## PtTiNb2S8 (P3m1, No. 156), at 4.5 GPa
HSE06+D3(BJ) results
DOS near EF (about ±0.4 eV): 0.277 states/eV per atom

## Nb3Se2 (I4/mmm, No. 139), +1% biaxial strain parallel to (001)
LDA results
theoretical band gap Eg: 0.00 eV

## Ba2TaNbO7 (Amm2, No. 38)
r²SCAN results
remark: doubtful
directional harmonic mean hole mass ⟨1/mh*⟩⁻¹: 1.967 m0

## AgAlGeS4 (I-4, No. 82)
PET-MAD-S 1.6 (machine-learned potential) results
volume: 22.7 Å³/atom